InGaZnO4 in the amorphous phase, O atom (bonded to 1 In and 2 Ga; 3.57 Å from the defect) at an O vacancy holding two H (charge +2; as one H on metal and a hydroxyl; the missing O was bonded to 2 In and 1 Ga; nearest metals Ga at 1.8 Å, In at 2.1 Å, In at 3.0 Å, Ga at 3.7 Å and Ga at 3.7 Å) | HSE06 on r2SCAN geometries (remark: such values missed their lab check; a learned potential made the glass; the sign means little, as η is near 1) | C_Q(¹⁷O) 3.64 MHz